Computed values

r2SCAN+rVV10 predicts that TbBr (R-3m) has a number of electrons in occupied 5d states per Tb atom of 2.0, an occupied Tb 5d band centre relative to the VBM of -1.92 eV, a number of electrons in occupied 4p states per Br atom of 5.3 and an occupied Br 4p band centre relative to the VBM of -4.55 eV.
r²SCAN gives Rb3CoO2 (Pnma) a number of electrons in occupied 4p states per Rb atom of 5.9, an occupied Rb 4p band centre relative to the VBM of -12.32 eV, a number of electrons in occupied 3d states per Co atom of 7.5, an occupied Co 3d band centre relative to the VBM of -1.66 eV, a number of electrons in occupied 2p states per O atom of 5.2 and an occupied O 2p band centre relative to the VBM of -3.27 eV.
r2SCAN+rVV10 predicts that BaIrSi (P4/nmm) has a number of electrons in occupied 5p states per Ba atom of 6.0, an occupied Ba 5p band center relative to the Fermi level of -14.08 eV, a number of electrons in occupied 5d states per Ir atom of 8.2, an occupied Ir 5d band center relative to the Fermi level of -3.49 eV, a number of electrons in occupied 3p states per Si atom of 3.2 and an occupied Si 3p band center relative to the Fermi level of -3.52 eV.
r2SCAN+rVV10 predicts that RuOBrCl (Imm2) has a number of electrons in occupied 3p states per Cl atom of 5.3 and an occupied Cl 3p band centre relative to the VBM of -3.50 eV.